VSi2 (P6222), random distribution of Si on the V sublattice, defect-to-lattice-site ratio 12.2:100, corresponding to 37% of the vanadium positions
functional: PBEsol
remark: the lattice partly rebuilt itself on relaxing; not fully relaxed
shortest V–V distance: 3.02 Å
closest V···Si contact: 2.37 Å
shortest Si–Si distance: 2.29 Å